Computed values

## pyrite-type GeN₂ (Pa3̄), Au replacing Ge (Au(Ge)), 1 in 8
vdW-DF2 results
remark: doubtful: it includes the strain energy of another functional's geometry
substitution energy E_sub: 3.3 eV

## Pb₃O₄ (Pbam), Pt replacing Pb (Pt(Pb)) (site 2 of 2), 1 in 12
MACE-MPA-0 (machine-learned potential) results
substitution energy E_sub: 2.0 eV

## cubic In₂O₃, Ge replacing In (Ge(In)) (site 1 of 2), 1 in 16
hybrid DFT (HSE06) results
remark: doubtful: it includes the strain energy of another functional's geometry
substitution energy E_sub: 1.1 eV

## Sn₄SSe₇, Bi replacing Se (Bi(Se)) (site 7 of 7) in a sheet, 1 in 21
optB86b-vdW results
remark: doubtful: it includes the strain energy of another functional's geometry
substitution energy E_sub: 1.5 eV

## La₅PdCu₂ (Fmmm), Au replacing Pd (Au(Pd)), 1 in 4
OFR2 results
remark: doubtful: it includes the strain energy of another functional's geometry
substitution energy E_sub: -0.2 eV

## Ba₃SSe₂ (P3̄m1), Br replacing S (Br(S)), 1 in 4
DFT (PBEsol) results
substitution energy E_sub: 0.4 eV

## K₃Na₃Nb₈P₅O₃₅ (R32), Cl replacing O (Cl(O)) (site 6 of 7), 1 in 35
DFT (r2SCAN) results
substitution energy E_sub: 3.8 eV

## Ba₂CdPoO₆ (Fm3̄m), As replacing Po (As(Po)), 1 in 4
r2SCAN+rVV10 results
substitution energy E_sub: -0.6 eV